Calculated properties

With PBE0-D3(BJ)//ωB97X-D3(BJ), we obtain for the gas-phase ligand-exchange reaction InF3 + Si2H6 → InHF2 + SiH3SiH2F (remark: not checked against measurements) an enthalpy barrier at 298 K with respect to the free reactants on the singlet potential energy surface of -14.1 kJ mol⁻¹. Calculations on the Mo_B defect in cubic BAs (charge +1, 2 unpaired electrons) with r2SCAN yield a d_Mo–As (4 nearest As) of 2.37 angstrom and a harmonic molybdenum–arsenic stretch constant for the 4 closest arsenic atoms of 15.0 eV/Å². Calculations on single Sb atom on free-standing graphene with a C monovacancy (where it lands) with r²SCAN+rVV10 yield a net atomic charge of Sb from Bader analysis of 1.21 e, a Hirshfeld atomic spin moment, Sb of 0.05 μ_B, a total spin moment of the cell of 1 μ_B and a shortest Sb-C distance of 2.08 angstrom. With HSE06-D3(BJ)//r²SCAN+rVV10, we obtain for the reaction Ru(PhEt)(Et-chd) → Ru(PhEt)* + Et-chd (Ru(PhEt)(Et-chd) = (1-ethyl-1,4-cyclohexadiene)(ethylbenzene)ruthenium) at a full inhibitor layer of bis(dimethylamino)dimethylsilane (bound by SiMe2(NMe2)2 + H* → SiC4H12N* + C2H7N; 2.1 per nm²), less one molecule per cell, on a-SiO2 slab with 4.1 surface OH per nm² (1.45 nm² cell) (remark: not checked against measurements; from a constrained structure, not a true saddle; one patch of a glass that a learned potential made; the constraint may raise the top; the products lie above the transition state; the reference layer relaxed to a lower form; the slab has a lower form) an ETS − E(separated reactants) of 2.14 eV and a transition-state energy difference between the inhibited and uninhibited surfaces (inhibited − uninhibited, each at its best site) of 1.78 eV.